Calculated properties

hexagonal Cu6InGa (P-6m2), neutral In-on-Cu antisite defect (In_{Cu}) (site 2 of 2), 24 atoms/cell by hybrid DFT (HSE06) => DOS within ~0.4 eV of EF 0.240 states/eV per atom